Computed values

crystal, symmetry, case, functional, remark, surface energy [J/m2]
(010)-oriented monoclinic ordered Ga₀.₅Al₀.₅BN₂ surface, "Cm, monoclinic", slab thickness = 4.2 Å, PBE, doubtful: it includes the strain energy of another functional's geometry, 1.3